compound & symmetry & case & method & result \\
\hline
magnesium metavanadate (MgV2O6) & I4/mmm & NM calculation & r²SCAN+U & D_calc 1.49 g/cc \\
NaNbCl6 & R3 & - & r²SCAN+rVV10 & D_calc 2.59 g/cc; decomposition energy (negative if stable) 18 meV atom⁻¹; cohesive energy 3.68 eV per atom \\
BiMgO2Cl & P4mm & - & r²SCAN+rVV10 & D_calc 5.63 g/cc; cohesive energy 4.31 eV per atom \\
Li4SmPb2 & Imma & - & r2SCAN meta-GGA & D_calc 6.21 g/cc; decomposition energy (negative if stable) 100 meV atom⁻¹; Fermi-level density of states 0.23 per eV per atom \\